Calculated properties

SiCl4* on m-HfO2(001) fluorinated with 7.6 bridging F per nm², coverage 0.95 per nm², intact
functional: r2SCAN+rVV10
remark: one of several forms of this termination; the surface is metastable, as it has a lower form; at best metastable, as a reacted form is lower in r2SCAN+rVV10
shortest adsorbate–surface Cl–Hf distance: 3.00 Å
maximum change in Si–Cl bond length upon adsorption: 0.035 Å